According to GGA-PBEsol, randomly placed interstitial C atoms in TiSi2 [Fddd] (11.9 per 100 lattice sites) (remark: a cell changed shape, which a film might not allow) has a root mean square deviation (RMSD) of atomic positions from the lattice sites of 0.23 angstrom, a largest principal strain against the perfect crystal at equal volume (in any cell, uncertain by up to 2 points) of 6.3 %, an average number of Si neighbors per interstitial atom of 3.9 and an average number of Ti neighbors per interstitial atom of 1.2.
According to GGA-PBEsol, randomly placed interstitial H atoms in NiSi2 [Fm-3m] (5.8 per 100 lattice sites) has a root mean square deviation (RMSD) of atomic positions from the lattice sites of 0.12 angstrom, a largest principal strain against the perfect crystal at equal volume (in any cell, uncertain by up to 2 points) of 0.9 %, an average number of Si neighbors per interstitial atom of 7.9 and an average number of Ni neighbors per interstitial atom of 4.8.
At the GGA-PBEsol level, randomly placed Al atoms on Mo sites in Mo3Al [Pm-3n] (3.1 per 100 lattice sites, or 4% of the Mo sites) shows a root mean square deviation (RMSD) of atomic positions from the lattice sites of 0.02 angstrom and a largest principal strain against the perfect crystal at equal volume (in any cell, uncertain by up to 2 points) of 0.1 %.
According to GGA-PBEsol, randomly distributed substitutional C on N sites in titanium nitride (TiN) [#225] (24% of N sites, equivalent to 12.0 per 100 total lattice sites) has a root mean square deviation (RMSD) of atomic positions from the lattice sites of 0.02 angstrom and a largest principal strain against the perfect crystal at equal volume (in any cell, uncertain by up to 2 points) of 0.1 %.